Simulation summary

Calculations on Ruddlesden-Popper Sr2TiO4 with 1 Zr for Ti in 4 formula units (stress-free, space group P4/m) with PBEsol (remark: not checked against measurements) yield a wavenumber of the lowest-lying optic mode at the Brillouin-zone centre (28-atom cell, no LO–TO splitting) of 42 cm⁻¹ and a max. optical phonon freq. at Γ (28-atom cell, no NAC) of 834 cm⁻¹. Calculations on the 8-formula-unit anatase TiO₂ cell containing 1 La_Ti and 1 F_O (energetically preferred among sampled configurations, mechanically free, P1 structure) with PBEsol (remark: not checked against measurements; functionals give different space groups) yield a wavenumber of the lowest-lying optic mode at the Brillouin-zone centre (24-atom cell, no LO–TO splitting) of 49 cm⁻¹ and a max. optical phonon freq. at Γ (24-atom cell, no NAC) of 810 cm⁻¹. Calculations on rutile TiO2 with 2 Er for Ti and 1 O vacancy in 16 formula units (lowest arrangement found, stress-free, space group P1) with PBEsol (remark: not checked against measurements; the rutile cell can't hold a distortion that may lower it) yield a wavenumber of the lowest-lying optic mode at the Brillouin-zone centre (47-atom cell, no LO–TO splitting) of 37 cm⁻¹ and a max. optical phonon freq. at Γ (47-atom cell, no NAC) of 831 cm⁻¹. Calculations on a TiO₂/SiO₂ superlattice (rutile phase, (001) stacking) (P21 phase, 2/2 stacking of cation planes, no applied stress) with PBEsol (remark: not checked against measurements) yield a wavenumber of the lowest-lying optic mode at the Brillouin-zone centre (12-atom cell, no LO–TO splitting) of 48 cm⁻¹ and a max. optical phonon freq. at Γ (12-atom cell, no NAC) of 856 cm⁻¹. Calculations on LaLuO₃ in its perovskite form ((001) layer biaxially strained by -1%, P21/m space group) with PBEsol (remark: not checked against measurements) yield a wavenumber of the lowest-lying optic mode at the Brillouin-zone centre (20-atom cell, no LO–TO splitting) of 74 cm⁻¹ and a max. optical phonon freq. at Γ (20-atom cell, no NAC) of 649 cm⁻¹. Calculations on Nd-substituted anatase TiO₂ with 2 Nd on the Ti sublattice and 1 vacancy on the O sublattice per 16 f.u. (energetically preferred among sampled configurations, mechanically free, P1 structure) with PBEsol (remark: not checked against measurements) yield a wavenumber of the lowest-lying optic mode at the Brillouin-zone centre (47-atom cell, no LO–TO splitting) of 50 cm⁻¹ and a max. optical phonon freq. at Γ (47-atom cell, no NAC) of 867 cm⁻¹. Calculations on CaTiO₃ in its perovskite form ((001) thin film commensurately strained to SrVO₃, film space group P21/m) with PBEsol (remark: not checked against measurements; its symmetry isn't settled; a negative frequency is imaginary) yield a wavenumber of the lowest-lying optic mode at the Brillouin-zone centre (20-atom cell, no LO–TO splitting) of -14 cm⁻¹ and a max. optical phonon freq. at Γ (20-atom cell, no NAC) of 794 cm⁻¹. Calculations on perovskite-type SrTiO₃ with 2 Gd and 1 vacancy, both on the Sr sublattice, per 8 formula units (stress-free orthorhombic cell (Pmm2), most stable ordering examined) with PBEsol (remark: not checked against measurements) yield a wavenumber of the lowest-lying optic mode at the Brillouin-zone centre (39-atom cell, no LO–TO splitting) of 48 cm⁻¹ and a max. optical phonon freq. at Γ (39-atom cell, no NAC) of 820 cm⁻¹. With PBEsol, we obtain for LaAlO₃ in its perovskite form (pseudomorphic (001) layer, biaxial strain ε_∥ = +2%, Imma) (remark: not checked against measurements) a wavenumber of the lowest-lying optic mode at the Brillouin-zone centre (20-atom cell, no LO–TO splitting) of 43 cm⁻¹ and a max. optical phonon freq. at Γ (20-atom cell, no NAC) of 730 cm⁻¹. Calculations on anatase TiO₂ co-doped with 1 Sc and 1 Sb on Ti sites per 8 formula units (minimum-energy configuration among those examined, no residual stress, sp. gr. Cm) with PBEsol (remark: not checked against measurements) yield a wavenumber of the lowest-lying optic mode at the Brillouin-zone centre (24-atom cell, no LO–TO splitting) of 21 cm⁻¹ and a max. optical phonon freq. at Γ (24-atom cell, no NAC) of 817 cm⁻¹. With PBEsol, we obtain for anatase-phase TiO₂ ((101) layer biaxially strained by +0.5%, C2/m space group) (remark: not checked against measurements) a wavenumber of the lowest-lying optic mode at the Brillouin-zone centre (24-atom cell, no LO–TO splitting) of 68 cm⁻¹ and a max. optical phonon freq. at Γ (24-atom cell, no NAC) of 802 cm⁻¹. Calculations on anatase TiO2 with 1 N for O and 1 F for O in 8 formula units (lowest arrangement found, stress-free, space group Cmm2) with PBEsol (remark: not checked against measurements) yield a wavenumber of the lowest-lying optic mode at the Brillouin-zone centre (24-atom cell, no LO–TO splitting) of 66 cm⁻¹ and a max. optical phonon freq. at Γ (24-atom cell, no NAC) of 936 cm⁻¹. Calculations on the 16-formula-unit rutile TiO₂ cell containing 3 Ga in place of Ti and 1 more in interstitial positions (energetically preferred among sampled configurations, mechanically free, P1 structure) with PBEsol (remark: not checked against measurements; the rutile cell can't hold a distortion that may lower it) yield a wavenumber of the lowest-lying optic mode at the Brillouin-zone centre (49-atom cell, no LO–TO splitting) of 88 cm⁻¹ and a max. optical phonon freq. at Γ (49-atom cell, no NAC) of 819 cm⁻¹. Calculations on rutile TiO2 with 1 La for Ti and 1 P for Ti in 8 formula units (lowest arrangement found, stress-free, space group P1) with PBEsol (remark: not checked against measurements; the rutile cell is partly reconstructed) yield a wavenumber of the lowest-lying optic mode at the Brillouin-zone centre (24-atom cell, no LO–TO splitting) of 73 cm⁻¹ and a max. optical phonon freq. at Γ (24-atom cell, no NAC) of 1096 cm⁻¹. With PBEsol, we obtain for rutile-type TiO₂ ((001) film at 25% of the full misfit strain on RuO₂, space group P42/mnm) (remark: not checked against measurements) a wavenumber of the lowest-lying optic mode at the Brillouin-zone centre (24-atom cell, no LO–TO splitting) of 26 cm⁻¹ and a max. optical phonon freq. at Γ (24-atom cell, no NAC) of 806 cm⁻¹. With PBEsol, we obtain for Nb/N co-doped SrTiO₃ perovskite (1 Nb replacing Ti and 1 N replacing O per 8 f.u.) (energetically preferred among sampled configurations, mechanically free, P1 structure) (remark: not checked against measurements) a wavenumber of the lowest-lying optic mode at the Brillouin-zone centre (40-atom cell, no LO–TO splitting) of 37 cm⁻¹ and a max. optical phonon freq. at Γ (40-atom cell, no NAC) of 918 cm⁻¹. Calculations on SrTiO₃ in its perovskite form (monoclinic Cc film, (110) orientation, biaxial strain of +2%) with PBEsol (remark: not checked against measurements) yield a wavenumber of the lowest-lying optic mode at the Brillouin-zone centre (20-atom cell, no LO–TO splitting) of 32 cm⁻¹ and a max. optical phonon freq. at Γ (20-atom cell, no NAC) of 801 cm⁻¹. With PBEsol, we obtain for perovskite SrTiO3 with 1 N for O and 1 F for O in 4 formula units (lowest arrangement found, stress-free, space group P1) (remark: not checked against measurements; functionals give different space groups) a wavenumber of the lowest-lying optic mode at the Brillouin-zone centre (20-atom cell, no LO–TO splitting) of 32 cm⁻¹ and a max. optical phonon freq. at Γ (20-atom cell, no NAC) of 926 cm⁻¹. Calculations on a perovskite SrHfO₃ supercell of 8 formula units with 1 Hf vacancy and 2 O vacancies (energetically preferred among sampled configurations, mechanically free, P1 structure) with PBEsol (remark: not checked against measurements) yield a wavenumber of the lowest-lying optic mode at the Brillouin-zone centre (37-atom cell, no LO–TO splitting) of 43 cm⁻¹ and a max. optical phonon freq. at Γ (37-atom cell, no NAC) of 812 cm⁻¹. With PBEsol, we obtain for rutile-phase TiO₂ doped substitutionally with 1 Sc in place of Ti and interstitially with 1 H per 16 formula units (energetically preferred among sampled configurations, mechanically free, P1 structure) (remark: not checked against measurements; the rutile cell can't hold a distortion that may lower it) a wavenumber of the lowest-lying optic mode at the Brillouin-zone centre (49-atom cell, no LO–TO splitting) of 62 cm⁻¹ and a max. optical phonon freq. at Γ (49-atom cell, no NAC) of 3248 cm⁻¹. With PBEsol, we obtain for Ruddlesden-Popper-type Ba₃Zr₂O₇ (stress-free, space group Cmcm) (remark: not checked against measurements; functionals give different space groups) a wavenumber of the lowest-lying optic mode at the Brillouin-zone centre (24-atom cell, no LO–TO splitting) of 47 cm⁻¹ and a max. optical phonon freq. at Γ (24-atom cell, no NAC) of 776 cm⁻¹. Calculations on CdSnO₃ in its perovskite form (unstressed Pnma phase) with PBEsol (remark: not checked against measurements) yield a wavenumber of the lowest-lying optic mode at the Brillouin-zone centre (20-atom cell, no LO–TO splitting) of 38 cm⁻¹ and a max. optical phonon freq. at Γ (20-atom cell, no NAC) of 680 cm⁻¹. Calculations on rutile TiO₂ with 2 Ti replaced by Al and 1 oxygen vacancy in a supercell of 8 formula units (coherent epitaxial (100) film on RuO₂, most stable of the arrangements tested, P1 structure) with PBEsol (remark: not checked against measurements; functionals give different space groups) yield a wavenumber of the lowest-lying optic mode at the Brillouin-zone centre (23-atom cell, no LO–TO splitting) of 57 cm⁻¹ and a max. optical phonon freq. at Γ (23-atom cell, no NAC) of 844 cm⁻¹. Calculations on a (100) superlattice of rutile TiO2 and HfO2 (2 and 1 cation planes in turn, stress-free, space group Pnn2) with PBEsol (remark: not checked against measurements; the rutile cell can't hold a distortion that may lower it) yield a wavenumber of the lowest-lying optic mode at the Brillouin-zone centre (36-atom cell, no LO–TO splitting) of 56 cm⁻¹ and a max. optical phonon freq. at Γ (36-atom cell, no NAC) of 815 cm⁻¹.